Simulation summary

When a neutral Sn vacancy in Ti2CSn MAX phase (space group P63/mmc) (32-atom cell) is calculated with PBEsol, the density of states within about 0.4 eV of the Fermi level is 0.548 states/eV per atom. When a (11-20)-oriented surface of Ag3In (space group P-6m2) (7.7 Å film) is calculated with PBE, the surface energy is 0.54 J/m². We ran PBE+D3(BJ) on Cl substituting for S (site 2 of 4) in ZrPtS4 (space group P3m1) (25% Cl) and found that its lattice constant a is 3.532 Å, its lattice constant c is 11.25 Å, its mean distance from the doped site to its 3 nearest neighbours is 2.644 Å and its change in volume per atom is -0.482 %. We ran PBE on a (100)-oriented surface of Mg5O6Zn (space group C2/m) (19.2 Å film) and found that its mean distance to the nearest neighbour is 2.120 Å, its distance between the film's outermost nuclei is 17.17 Å and its shortest distance between two atoms is 2.099 Å. When a neutral hafnium vacancy (VHf) in HfSTe (space group P3m1) (27-atom cell, from the pure elements) is calculated with PET-OMAD-S (machine-learned potential) (remark: doubtful: it includes the strain energy of another functional's geometry), the formation energy is 4.63 eV. When BiO3Ru (space group R3c) is calculated with SevenNet-0 (machine-learned potential) (remark: doubtful: it relaxed to a cell whose proportions differ from the given one's by over 8%), the elastic constant C44 is 35.06 GPa, the Poisson's ratio (Hill average) is 0.393, the longitudinal speed of sound in a polycrystal is 4.075 km/s, the transverse speed of sound in a polycrystal is 1.709 km/s and the elastic Debye temperature is 244.3 K. When a two-dimensional crystal of InSbSeTe2 (space group R3m) (1 layer) is calculated with HSE03 (remark: doubtful), the ionization potential is 5.03 eV. We ran PBE on BeFeNi2 (space group P4/mmm) and found that its net magnetic moment is 0.81 μB per atom.